Simulation summary

Within r2SCAN+rVV10, tetragonal intermetallic Ag3Sn (I4/mmm) is found to have a net spin moment of 0.00 μB per atom.
The (0001) face of rhombohedral AsBiSSe2 (R3m) was studied in r2SCAN+rVV10, where its specific surface energy equals 0.16 J m⁻².
rhombohedral scandium thallium carbide Sc2TlC (R-3m) was studied in r2SCAN, where its density ρ equals 6.83 g/cc, its formation energy ΔEcp relative to the most competing phases equals -1 meV/atom, its cohesive energy equals 5.07 eV/atom and its electronic density of states at the Fermi level N(EF) equals 0.26 per eV per atom.
triclinic potassium cobalt iridium telluride KCoIr2Te8 (P-1) was studied in r2SCAN, where its atomic volume equals 29.2 Å³ per atom.
Within r2SCAN+rVV10, cubic intermetallic Os2TaIn (Fm-3m) is found to have an atomic volume of 16.0 Å³ per atom.
rhombohedral CN3Ti4 (R-3m) was studied in r2SCAN, where its mean imaginary relative permittivity ε″ due to interband transitions in the 800–2500 nm range equals 16.3, its average C_abs/V of a small sphere in water (λ = 700–1350 nm) equals 5.7 μm² per μm³ and its average C_abs/V of a small sphere in water (λ = 400–700 nm) equals 28.4 μm² per μm³.
Within r2SCAN, Ni2Zn2Ga (P-3m1) is found to have a net spin moment of 0.00 μB per atom.
tetragonal AlCr2Ga2La3O12 (I-42d) was studied in r2SCAN (remark: without scattering by spins), where its κ_lat along the a axis at room temperature from the phonon Boltzmann equation in r2SCAN equals 8.42 W m-1 K-1, its phonon thermal conductivity along b at room temperature from r²SCAN Boltzmann transport calculations equals 8.42 W m-1 K-1, its c-axis κ_lat at room temperature from first-principles Boltzmann transport (r²SCAN) equals 8.74 W m-1 K-1, its lattice contribution to the thermal conductivity at room temperature (directional average, single isotope per element, r2SCAN + BTE) equals 8.53 W m-1 K-1 and its lattice contribution to the thermal conductivity at room temperature, maximized over direction (Boltzmann equation, r2SCAN functional) equals 8.74 W m-1 K-1.